First-principles data

When cubic Cr2MoCo [Fm-3m] is calculated with AM05 (remark: doubtful), the electronic density of states near the Fermi level (within about 0.4 eV) is 1.145 states/eV per atom, the degree of spin polarisation around EF is 42.81 % and the largest atomic spin magnetic moment is 1.125 Bohr magnetons. We ran HSE06 on rock-salt ZrN and found that its electronic density of states near the Fermi level (within about 0.4 eV) is 0.267 states/eV per atom. We ran HSE06 on orthorhombic CaZnGa2Al [F222] and found that its electronic density of states near the Fermi level (within about 0.4 eV) is 0.181 states/eV per atom and its maximum phonon frequency at Γ (simulation cell) is 287.1 cm⁻¹. When NbMoAl10 [P312] is calculated with r2SCAN-L, the electronic density of states near the Fermi level (within about 0.4 eV) is 0.418 states/eV per atom. We ran TPSS on TiS [Cmcm] and found that its electronic density of states near the Fermi level (within about 0.4 eV) is 0.612 states/eV per atom. We ran HSE06 on rhombohedral BaZn [R-3m] and found that its electronic density of states near the Fermi level (within about 0.4 eV) is 0.827 states/eV per atom. When NiPt5Rh2 [I4/mmm] is calculated with PBEsol, the electronic density of states near the Fermi level (within about 0.4 eV) is 1.483 states/eV per atom, the degree of spin polarisation around EF is -15.35 %, the maximum phonon frequency at Γ (simulation cell) is 237.2 cm⁻¹, the largest atomic spin magnetic moment is 0.902 Bohr magnetons and the ΔH_mix relative to Ni3Rh (Pm-3m) and Pt3Rh (Pm-3m) is -19.27 meV/atom. We ran HSE06 on TiMo3Se2Te6 [P3m1] (+1% uniaxial strain along [1-100]) and found that its electronic density of states near the Fermi level (within about 0.4 eV) is 0.123 states/eV per atom. We ran PBEsol on orthorhombic Sr2PdPtSn6 [Amm2] and found that its electronic density of states near the Fermi level (within about 0.4 eV) is 0.342 states/eV per atom, its maximum phonon frequency at Γ (simulation cell) is 201.9 cm⁻¹ and its ΔH_mix relative to SrPdSn3 (I4mm) and SrPtSn3 (I4mm) is 0.652 meV/atom. When tetragonal Ca6MgCd3Ga2 [I4mm] is calculated with PBEsol, the electronic density of states near the Fermi level (within about 0.4 eV) is 0.594 states/eV per atom, the Hill shear modulus is 24.50 GPa, the Young's modulus (Voigt–Reuss–Hill average) is 59.82 GPa, the elastic stiffness constant C11 is 73.83 GPa, the elastic stiffness constant C12 is 6.96 GPa and the elastic stiffness constant C13 is 27.21 GPa. When orthorhombic BaCaIn2N2 [Imma] is calculated with WC, the electronic density of states near the Fermi level (within about 0.4 eV) is 0.203 states/eV per atom. When monoclinic VSn3Se8 [P2/m] is calculated with r2SCAN+D3(BJ), the electronic density of states near the Fermi level (within about 0.4 eV) is 0.353 states/eV per atom, the degree of spin polarisation around EF is 47.01 % and the largest atomic spin magnetic moment is 1.427 Bohr magnetons. We ran LAK on WC-type MoP and found that its electronic density of states near the Fermi level (within about 0.4 eV) is 0.379 states/eV per atom. Experiment gives Ni3Fe (Pm-3m) an ordered moment of 3 μB (for Fe, ordered alloy, approximate value, neutron scattering). We ran LDA on Ni3Fe [I4/mmm] and found that its electronic density of states near the Fermi level (within about 0.4 eV) is 0.953 states/eV per atom, its degree of spin polarisation around EF is -57.01 % and its largest atomic spin magnetic moment is 2.885 Bohr magnetons. When monoclinic Sn3Pb3C4Ge2 [Cm] is calculated with r2SCAN+SOC, the electronic density of states near the Fermi level (within about 0.4 eV) is 0.115 states/eV per atom and the ΔH_mix relative to Pb3C2Ge (Imm2) and Sn3C2Ge (Imm2) is 4.679 meV/atom. When Rh3Cu6InSn2 [C2/m] is calculated with r2SCAN+D3(BJ)-ATM, the electronic density of states near the Fermi level (within about 0.4 eV) is 0.353 states/eV per atom and the ΔH_mix relative to RhCu2In (P4/mmm) and RhCu2Sn (P4/mmm) is -6.947 meV/atom. We ran HSE06 on orthorhombic LaLu2Ga2 [Fmmm] and found that its electronic density of states near the Fermi level (within about 0.4 eV) is 0.534 states/eV per atom. We ran HSE06 on orthorhombic AlPt [Pmma] and found that its electronic density of states near the Fermi level (within about 0.4 eV) is 0.258 states/eV per atom and its maximum phonon frequency at Γ (simulation cell) is 305.5 cm⁻¹. When CdCu2O3 [Pmmn] is calculated with HSE06, the electronic density of states near the Fermi level (within about 0.4 eV) is 0.203 states/eV per atom. We ran rev-vdW-DF2 on monoclinic ZrSn3TeSe7 [Pm] and found that its electronic density of states near the Fermi level (within about 0.4 eV) is 0.410 states/eV per atom. When orthorhombic YLu3Zr2P6 [Amm2] ((010) in-plane biaxial strain of +1.5%, no out-of-plane cell relaxation) is calculated with SOGGA, the electronic density of states near the Fermi level (within about 0.4 eV) is 0.277 states/eV per atom. When HfV2Mn [Immm] is calculated with r2SCAN, the electronic density of states near the Fermi level (within about 0.4 eV) is 0.982 states/eV per atom and the maximum phonon frequency at Γ (simulation cell) is 272.4 cm⁻¹. When orthorhombic Al2In2N2PAs [Pmm2] is calculated with HSE06, the electronic density of states near the Fermi level (within about 0.4 eV) is 0.084 states/eV per atom, the maximum phonon frequency at Γ (simulation cell) is 570.9 cm⁻¹ and the ΔH_mix relative to In4N2PAs (Pmm2) and Al4N2PAs (Pmm2) is 17.70 meV/atom. When orthorhombic BaPt2Au3 [Cmmm] is calculated with AM05, the electronic density of states near the Fermi level (within about 0.4 eV) is 0.359 states/eV per atom. We ran AM05 on ZrGe [Pnma] and found that its electronic density of states near the Fermi level (within about 0.4 eV) is 0.326 states/eV per atom. We ran r2SCAN on Ca2La2Zn [Cmcm] and found that its electronic density of states near the Fermi level (within about 0.4 eV) is 1.069 states/eV per atom, its maximum phonon frequency at Γ (simulation cell) is 170.3 cm⁻¹ and its ΔH_mix relative to Ca4Zn (I4/mmm) and La4Zn (I4/mmm) is 45.10 meV/atom. When orthorhombic V5NbC2N4 [Amm2] is calculated with PBEsol, the electronic density of states near the Fermi level (within about 0.4 eV) is 0.358 states/eV per atom, the Hill shear modulus is 153.9 GPa, the Young's modulus (Voigt–Reuss–Hill average) is 392.8 GPa, the ν_VRH is 0.276, the longitudinal sound speed in the polycrystalline material is 8.925 km s⁻¹ and the shear sound speed (polycrystalline) is 4.966 km s⁻¹. We ran LDA on orthorhombic TiSSe [Pmn2_1] and found that its electronic density of states near the Fermi level (within about 0.4 eV) is 0.322 states/eV per atom. We ran HSE06 on Mo2SnPb3 [Fmm2] and found that its electronic density of states near the Fermi level (within about 0.4 eV) is 0.331 states/eV per atom, its Hill shear modulus is 80.87 GPa, its Young's modulus (Voigt–Reuss–Hill average) is 197.1 GPa, its maximum phonon frequency at Γ (simulation cell) is 207.9 cm⁻¹, its ΔH_mix relative to MoSn2 (I4/mcm) and MoPb2 (I4/mcm) is 9.618 meV/atom and its ν_VRH is 0.219. When tetragonal TaNb3W2Zn2 [I4mm] is calculated with HSE06, the electronic density of states near the Fermi level (within about 0.4 eV) is 0.359 states/eV per atom, the Hill shear modulus is 91.51 GPa, the Young's modulus (Voigt–Reuss–Hill average) is 236.8 GPa, the maximum phonon frequency at Γ (simulation cell) is 241.4 cm⁻¹, the ΔH_mix relative to Nb2WZn (P4/mmm) and Ta2WZn (P4/mmm) is -0.165 meV/atom and the ν_VRH is 0.294. When WAlS4 [C2/m] is calculated with vdW-DF3-opt2, the electronic density of states near the Fermi level (within about 0.4 eV) is 0.187 states/eV per atom. When rhombohedral Nb5W3 [R32] is calculated with r2SCAN, the electronic density of states near the Fermi level (within about 0.4 eV) is 0.994 states/eV per atom and the maximum phonon frequency at Γ (simulation cell) is 239.3 cm⁻¹.